{"formula": "initially clean Rh(100) after adsorption of 3.5 Br atoms per nm²", "case": "simulation cell with a 1.15 nm² cross-section parallel to the surface", "xc": "r2SCAN+rVV10", "remark": "its electronic state is in doubt", "average Bader charge, before surface modification, on surface Rh atoms that receive 1 added Br [e]": -0.04, "average Bader charge on surface Rh atoms with 1 added Br, after surface modification [e]": 0.04, "mean Rh–Rh back-bond length before modification, for back bonds that stay intact, surface Rh bonded to 1 of the added Br [Å]": 2.650, "mean Rh–Rh back-bond length after modification, intact back bonds of surface Rh bonded to 1 added Br [Å]": 2.658}
{"formula": "Ga-Zn-O in the amorphous phase (Ga:Zn at. ratio 5:1)", "case": "O atom (neighbours Ga at 1.81 Å (which has 4 O), Ga at 1.90 Å (3 O), Zn at 1.96 Å (4 O); 3.1 Å from the defect) at an O vacancy (charge 0; the missing O was bonded to 3 Ga; nearest metals Ga at 1.5 Å, Ga at 1.5 Å, Ga at 2.4 Å, Ga at 2.9 Å and Ga at 3.3 Å)", "xc": "r2SCAN ΔSCF", "remark": "not checked against measurements; a learned potential made the glass", "XPS chemical shift ΔEb of the O 1s level relative to its mean in the defect-free film [eV]": -0.46}
{"formula": "AbC-AbC-stacked parallel GeI2 bilayer", "case": "site letters run upward through the stack, cations lowercase and anions uppercase", "xc": "optB86b-vdW", "remark": "not checked against measurements", "VB edge position relative to E_vac on the upper side [eV]": -5.911, "conduction-band minimum (CBM) measured from the upper-surface vacuum level [eV]": -3.859}
{"formula": "amorphous multicomponent oxide with In, Ga and Zn cations in a mole ratio of 2:1:2", "case": "Zn atom (bonded to 5 O at 1.98 to 2.49 Å), pristine, quenched model 6", "xc": "HSE06 on r2SCAN geometries", "remark": "such values missed their lab check; a learned potential made the glass", "C_Q(⁶⁷Zn) [MHz]": 25.9}
{"formula": "baddeleyite-type hafnium oxide", "case": "S_O–F_O, charge 0, spin 1/2, on the O site with 3 Hf at a mean 2.08 Å and the O site with 3 Hf at a mean 2.08 Å, about C1 symmetry, nucleus: Hf with 6 O at 2.03 to 2.32 Å and 1 S at 2.40 Å, 4.45 Å from the atom with the most spin", "xc": "r2SCAN on HSE06 geometries", "remark": "hardly checked against measurements for such a metal; this charge is never the stable one; the orbital term is left out, and may be large; the isotropic part lacks core polarization", "Hf-177 isotropic HFCC [MHz]": 9.92, "dipolar ¹⁷⁷Hf hyperfine coupling constant T (A∥ = a_iso + 2T) [MHz]": 0.44}
{"formula": "Nb-segregated Mo(110)/Ti(0001) coincidence interface", "case": "Γ = 1/1.05 atoms/nm², 15:14 interface supercell, twisted by 0.4°, Ti lattice strained 1.4% and -0.6%", "xc": "r²SCAN", "remark": "not checked against measurements; an idealized interface, with no sites tried inside the Ti; the partner has distorted; may depend strongly on the coverage", "segregation energy at the preferred site with respect to the substitutional position in bulk Mo (negative = exothermic) [eV]": -0.03}
{"formula": "N at the coincidence interface of Ir(111) with N-terminated WC-type TaN(0001)", "case": "most stable site, one solute atom per 1.02 nm², matched at 16:13 surface cells, rotated by 13.9°, TaN strained by 2.7% and 2.7%", "xc": "r²SCAN", "remark": "an idealized interface, with no sites tried inside the TaN", "Q_Bader(N solute) [e]": -0.75, "Voronoi volume of the N solute [Å3]": 13.6}
{"formula": "*MoOCl4 + *SiCl3 → *MoOCl3 + *SiCl4 on Si-terminated Mo5Si3(110)", "xc": "optB88-vdW//rev-vdW-DF2", "remark": "this method puts whole depositions too far uphill; a bond is so stretched that an adsorbate may be little more than its pieces", "energy of reaction with all species adsorbed separately [eV]": 0.33}